Computed values

formula & symmetry & system & functional & result \\
\hline
ordered GeSe0.5Te0.5 & Cm & (001)-plane biaxial strain: +1.5% & SevenNet-0 (machine-learned potential) & atomic volume 27.1 A^3/atom \\
trirutile CuTa2O6 & - & - & r²SCAN+rVV10 & net magnetic moment μ 0.11 Bohr magnetons per atom \\